Simulation summary

Q: What does PET-OMat-S (machine-learned potential) give for the (100) RhCoP surface [#129] (8.8-Å-thick slab)?
A: The E_surf is 1.91 J m-2.

Task: estimate the MACE-MPA-0 (machine-learned potential) result for Zr₂Ni₂GaSb [#122].
Answer: elastic tensor component C44 67.04 GPa, VRH Poisson's ratio 0.283, longitudinal sound speed in the polycrystalline material 5.584 km/s, transverse wave speed cT in a polycrystalline solid 3.072 km/s and θD from the mean sound velocity 387.0 K

Q: What does TM give for the (110) surface of NbMnRuIr [F-43m] (8.7 Å film)?
A: The work function Φ is 4.66 eV.

Task: estimate the DFT (r2SCAN) result for the (100) europium dicarbide surface [#139] (5.7-Å-thick slab).
Answer: work function Φ 3.07 eV